DFT results

AlLuO3 in P63/mmc by DFT (r2SCAN) -> conduction-band effective mass 0.38 m_e
ZnCa3O4 in R-3m by rigid-ion Morse (force field) -> bulk modulus K 128 GPa